{"compound": "chlorinated alpha-Al2O3 (0001) with 5.1 terminal Cl per nm² plus 5.1 bridging OH per nm²", "system": "surface Al atom (bonded to 3 O, and to N of the adsorbate; 2.1 Å below the adsorbate-free surface's top heavy atom; one of 2 alike) beside the adsorbed product of the step O-H* + Hf(NEtMe)4 → O-Hf(NEtMe)3* + HNEtMe, at a coverage of 0.73/nm²", "method": "r²SCAN ΔSCF on r²SCAN+rVV10 geometries", "remark": "its lab check passed, but had no case like this; its calibration, in a metal, may not carry over; the product may have lower forms", "Al 2p3/2 core ionization energy (relative to the vacuum level of the surface with no adsorbate, calibrated using one experimental peak) [eV]": 80.62}
{"compound": "clean m-HfO2(001)", "system": "F atom (in BF2; bonded to B, and to Hf of the surface) of reacted BF3 (split into BF2 (on Hf and O) and F (on Hf)), at a coverage of 0.95/nm²", "method": "HSE06 ΔSCF on r²SCAN+rVV10 geometries", "remark": "its lab check passed, but had no case like this; the surface is metastable, as it has a lower form; other products may be lower", "F 1s core ionization energy (relative to the vacuum level of the surface with no adsorbate, calibrated using one experimental peak) [eV]": 691.98}
{"compound": "H3O⁺-mediated In–N bond hydrolysis in InF2(H2O)–NHIn(OH)2(H2O) (InN cluster model) in aqueous solution", "system": "extra explicit H2O: 3, etchant: 1 mol/L, reaction type: hydrolysis", "method": "ωB97M-V/SMD//B3LYP-D4", "remark": "this method missed its lab check; the metal has fewer neighbors than in many solids, so may react far more easily than its film; the metal may hold too few waters; ωB97M-V's barriers on metals are below measured ones; forms with a further bridge, which can be much lower, were left out", "gas-phase electronic energy term in the Gibbs free energy barrier ΔG‡ at 25 °C [kJ/mol]": 216.0, "implicit solvation contribution to the free energy barrier at 25 °C [kJ/mol]": -125.9, "vibrational zero-point term in the activation Gibbs energy at T = 25 °C [kJ/mol]": -11.2, "ΔH_therm contribution to ΔG‡(25 °C) [kJ/mol]": 1.1, "entropic contribution (−TΔS‡) to the Gibbs free energy of activation at 25 °C [kJ/mol]": -3.2}
{"compound": "amorphous InGaO_x (In/Ga = 1/5)", "system": "O atom (bonded to 2 In and 2 Ga; 2.68 Å from the defect) at interstitial H (charge +1; as a hydroxyl; nearest metals Ga at 2.3 Å, In at 2.4 Å, Ga at 2.5 Å, In at 2.7 Å and Ga at 2.8 Å)", "method": "LAK on r²SCAN geometries", "remark": "such values missed their lab check; a learned potential made the glass", "oxygen-17 quadrupolar coupling C_Q [MHz]": -1.98}
{"compound": "CoSi2", "space_group": "Fm-3m", "system": "La migration by the vacancy mechanism, on Si's site, paired with a vacancy of Si", "method": "optB86b-vdW on r²SCAN geometries", "remark": "the same calculation in r2SCAN missed its lab check; a structure wasn't relaxed in its final electronic state; an upper bound", "Q at fixed vacancy concentration [eV]": -0.35}
{"compound": "a shorted capacitor of tetragonal (P4mm) KNbO3 (001) between Co-ended CoAl(001) electrodes", "system": "16 cation planes thick, ending in NbO2 below and KO above, CsCl-type CoAl strained to fit the film, abrupt single-domain model, polarized toward the top interface, planes counted from the interface that the polarization points away from", "method": "r²SCAN+rVV10", "remark": "not checked against measurements", "cation ⟨q_Bader⟩ in cation layer 7 [e]": 2.86, "cation ⟨q_Bader⟩ in cation layer 8 [e]": 0.83, "cation ⟨q_Bader⟩ in cation layer 9 [e]": 2.86, "cation ⟨q_Bader⟩ in cation layer 10 [e]": 0.83, "cation ⟨q_Bader⟩ in cation layer 11 [e]": 2.86, "cation ⟨q_Bader⟩ in cation layer 12 [e]": 0.83}
{"compound": "decomposition step of surface-bound cyclic CH2CH2CH2CH2CH2CH to cyclic CH2CH2CH2CH2CHCH plus adsorbed H on Si/Ti-terminated Ti5Si3(0001)", "method": "r²SCAN+rVV10//rev-vdW-DF2", "remark": "the same calculation in rev-vdW-DF2 missed its lab check; run without spin, with rev-vdW-DF2's change with spin added; the program warned about an electronic state", "ETS − EIS, with the adsorbed reactant as initial state [eV]": 1.09}
{"compound": "zinc-blende SiC", "system": "O–C complex (O(C)–C(Si)), 3C polytype, charge +1, spin 1/2, about C3v symmetry, nucleus: C with 3 C at 1.56 Å, part of the defect and with the most spin", "method": "r²SCAN on HSE06 geometries", "Voronoi spin population of the atom [electrons]": 0.435}
{"compound": "formation of W(CH2)(CH3)5 and NH3 from W(CH3)6 and NH2 via gas-phase abstraction", "method": "ωB97M-V//ωB97X-D3(BJ)", "remark": "this method missed its lab check on activation energies", "H(TS) − H(separated reactants) at 298 K on the doublet (S = 1/2) surface [kJ/mol]": 17.4}
{"compound": "the reaction HCOOH* → CHOH* + O* on Mo(321) precovered with 5.4 I per nm²", "system": "1.11 nm² cell", "method": "RPBE//rev-vdW-DF2", "remark": "the layer rearranges into a higher form than its reference, and a lower one may exist; the reactant is unbound in this method, so this means little", "ETS − EIS, with the adsorbed reactant as initial state [eV]": 0.25}
{"compound": "reactant complex of the gas-phase abstraction Cu(P(CH3)3)(acac) + OH → Cu(P(CH2)(CH3)2)(acac) + H2O", "system": "doublet; acac: acetylacetonate", "method": "PBE0-D3(BJ)//ωB97X-D3(BJ)", "remark": "not checked against measurements", "H(298 K) − ΣH(free reactants, 298 K) [kJ/mol]": -193.6}
{"compound": "In-Ga-Zn oxide (amorphous, 1:2:1 metal atomic ratio)", "system": "Ga atom (bonded to 4 O at 1.85 to 1.91 Å), defect-free, melt-quenched sample 8", "method": "r2SCAN", "remark": "such values missed their lab check; a learned potential made the glass", "⁷¹Ga NMR quadrupolar coupling parameter C_Q [MHz]": -14.3, "ηQ": 0.59}
{"compound": "cluster of 6 Co atoms on the clean rutile TiO2(110) surface", "system": "best structure from the search, no reaction with the substrate", "method": "r²SCAN+rVV10", "remark": "this method missed its lab check; depends on the slab's thickness; the reference is hcp Co, though this method puts fcc lower", "formation energy per metal atom (reference: bulk metal) [eV]": 1.54}
{"compound": "reaction HfH(Cp)* → HfH* + (Cp)* on Hf/N-terminated HfN(100)", "method": "harmonic transition-state theory on optB88-vdW//rev-vdW-DF2", "remark": "the same calculation in rev-vdW-DF2 missed its lab check on barriers", "base-10 logarithm of the forward reaction rate constant in s⁻¹ at 200 °C": -5.3, "base-10 logarithm of the forward reaction rate constant in s⁻¹ at 300 °C": -2.0, "base-10 logarithm of the forward reaction rate constant in s⁻¹ at 400 °C": 0.2, "common logarithm of the rate constant of the back reaction in s⁻¹ per site, at 300 °C and unit coverages": 7.2}
{"compound": "(111) face of bare nickel", "system": "ordered monolayer of the thiol C6HF5S (R-SH → RS* + ½ H2, R = pentafluorophenyl), 2.75 molecules/nm², 1 per cell", "method": "rev-vdW-DF2", "remark": "a lower structure may have been missed", "average number of bonds formed with the substrate [per molecule]": 4, "bond length between the molecule's anchoring C atom and the substrate Ni [Å]": 2.11, "avg. bond length, adsorbate S to substrate Ni [Å]": 2.20}
{"compound": "Si(100)-(2×1):H,OH with one of each on every dimer and all OH along the same edge of the row", "system": "Sn atom (bonded to 4 Cl, and to O of the surface) of intact adsorbed SnCl4, at a coverage of 0.85/nm²", "method": "r²SCAN on r²SCAN+rVV10 geometries", "remark": "the surface is metastable, as it has a lower form; at best metastable, as a reacted form is lower", "Bader effective charge of tin in the ground state [e]": 2.11}